According to r2SCAN+rVV10, Ba2AuO2F in R-3m (remark: doubtful: it relaxed to a cell whose proportions differ from the given one's by over 8%) has an orientationally averaged effective hole mass (harmonic average) of 3.602 mₑ.